r2SCAN+rVV10 gives Fm-3m LiI(100) on F-43m ScNiBi(110) an ideal work of separation (W_sep) of 0.654 J m-2, a shortest interatomic distance across the interface of 2.61 Å and an interfacial dipole energy of -1.69 eV.

r2SCAN+rVV10 with HSE06 band edges predicts that a film of CaI2 (0001) on Sr2NI (10-14) has a valence band lineup (film measured from the substrate) of -2.99 eV and a conduction band lineup (film measured from the substrate) of -1.51 eV.

r2SCAN+rVV10 predicts that Ta(110) on HfO2(−111) (baddeleyite structure) has a separation between the metal and substrate slabs of 1.50 Å.

r2SCAN+rVV10 gives Fm-3m Pt(111) on P63/mmc WS2(0001) (remark: this method failed a lab check: work of separation) an ideal work of separation (W_sep) of 0.904 J m-2.